{"formula": "fluorine-passivated β-Ga2O3(010) with 11.6 fluorine atoms per nm²", "case": "ligand transfer F* + AlCl2(CH3) → Cl* + AlFCl(CH3), which hands Cl to a top Ga atom (originally bonded to 3 F and 2 O), 1.37 nm² surface cell", "xc": "r2SCAN+rVV10", "remark": "the surface is metastable, as it has a lower form", "bond length of the newly formed Cl–Ga bond in the product state [angstrom]": 2.35}